When Hf on In's site next to a vacancy of O in bixbyite In2O3 (space group Ia-3) (on the In site with 6 O neighbours at a mean 2.19 Å, net spin 1 μB at charge +2 and 0 μB at charge +1) is calculated with HISS (remark: the pair isn't bound at some charges), the ΔQ in the one-dimensional configuration coordinate diagram (+2/+1) is 3.89 amu^½ Å and the peak atomic displacement for the +2/+1 charge-state pair is 0.25 Å.
When substitutional boron on the carbon site in 3C-SiC (space group F-43m) (μ_tot(q = +1) = 2 μB, μ_tot(q = 0) = 1 μB) is calculated with r2SCAN (remark: one charge would lose its carrier to a band), the ΔQ in the one-dimensional configuration coordinate diagram (+1/0) is 0.86 amu^½ Å and the peak atomic displacement for the +1/0 charge-state pair is 0.08 Å.